First-principles data

Q: What does LDA give for K2TaNbS6 in Pm (remark: doubtful: it includes the strain energy of another functional's geometry)?
A: The ΔE_mix vs. R3m KNbS3 and R3m KTaS3 is -0.422 meV atom⁻¹.